Crystal & Case & Functional & Remark & Result \\
\hline
bare TiN(100) & ordered monolayer of the thiol C12H10S (R-SH → RS* + ½ H2, R = biphenyl-4-yl), 4.48 molecules per nm², 2 per cell & r2SCAN+rVV10 on rev-vdW-DF2 geometries & this kind of calculation missed its lab check; such changes were mostly too negative & work function difference (coated minus uncoated) 0.84 eV \\
bare (-111)-oriented monoclinic HfO₂ surface & ordered monolayer of the phosphonic acid C18H39O3P (R-PO(OH)2 → RPO3H* + H*, R = octadecyl, H* on a surface anion), Γ = 2.29 molecules nm⁻², 1/cell & optB88-vdW on rev-vdW-DF2 geometries & this kind of calculation missed its lab check; such changes were mostly too negative; protons moved, so the layer isn't quite the equation's product & work function shift ΔΦ on coating (vacuum-level step, excluding band bending) -1.27 eV \\
adsorbate-free α-Al₂O₃(0001) & ordered monolayer of the phosphonic acid C8H19O3P (R-PO(OH)2 → RPO3H* + H*, R = octyl, H* on a surface anion), Γ = 2.56 molecules nm⁻², 1/cell & r2SCAN+rVV10 on rev-vdW-DF2 geometries & this kind of calculation missed its lab check; such changes were mostly too negative; protons moved, so the layer isn't quite the equation's product; includes a rearrangement of the surface & work function shift ΔΦ on coating (vacuum-level step, excluding band bending) -0.30 eV \\
bare Au(111) & ordered monolayer of the phosphonic acid C18H39O3P (R-PO(OH)2 → RPO3H* + ½ H2, R = octadecyl), 4.58 molecules per nm², 1 per cell & BEEF-vdW on rev-vdW-DF2 geometries & this kind of calculation missed its lab check; such changes were mostly too negative; without the herringbone reconstruction & work function difference (coated minus uncoated) -0.90 eV \\
pristine (111) facet of Cu & ordered monolayer of the thiol C6HF5S (R-SH → RS* + ½ H2, R = pentafluorophenyl), Γ = 3.64 molecules nm⁻², 2/cell & r2SCAN+rVV10 on rev-vdW-DF2 geometries & this kind of calculation missed its lab check; without the metal adatoms that real thiolates bind; such changes were mostly too negative & work function difference (coated minus uncoated) 0.17 eV \\
TiO₂(101) (anatase, clean surface) & ordered monolayer of the carboxylic acid C9H18O2 (R-COOH → RCOO* + H*, R = octyl, H* on a surface anion), Γ = 3.45 molecules nm⁻², 2/cell & optB88-vdW on rev-vdW-DF2 geometries & this kind of calculation missed its lab check; such changes were mostly too negative; protons moved, so the layer isn't quite the equation's product & work function shift ΔΦ on coating (vacuum-level step, excluding band bending) -1.49 eV \\
pristine (110) facet of W & ordered monolayer of the thiol C11H22S (R-SH → RS* + ½ H2, R = undec-10-enyl), Γ = 4.72 molecules nm⁻², 1/cell & BEEF-vdW on rev-vdW-DF2 geometries & this kind of calculation missed its lab check; such changes were mostly too negative & work function difference (coated minus uncoated) -1.78 eV \\
bare Cu₂O(111) surface & ordered monolayer of the carboxylic acid C13H23F3O2 (R-COOH → RCOO* + H*, R = 12,12,12-trifluorododecyl, H* on a surface anion), Γ = 2.15 molecules nm⁻², 2/cell & r2SCAN+rVV10 on rev-vdW-DF2 geometries & this kind of calculation missed its lab check; such changes were mostly too negative; a non-stoichiometric surface may be more stable; protons moved, so the layer isn't quite the equation's product; includes a rearrangement of the surface & work function shift ΔΦ on coating (vacuum-level step, excluding band bending) -0.59 eV \\